tetragonal GeF2 (germanium(II) fluoride) in P41212, No. 92
functional: DFT-PBE
remark: doubtful: it includes the strain energy of another functional's geometry
enthalpy of formation: -2.1 eV/atom
measured: GeF2 (P212121): formation enthalpy -157.3 kcal/mol (single crystal, 298 K, fluorine bomb calorimetry)

CsCl-type SiCo in Pm-3m, No. 221
functional: DFT-PBE
lattice parameter a: 2.785 angstrom
ρ_calc: 6.691 g/cm³
mean nearest-neighbor separation: 2.412 angstrom
smallest interatomic separation: 2.412 angstrom
measured: SiCo (P213): density 6.58 g/cm³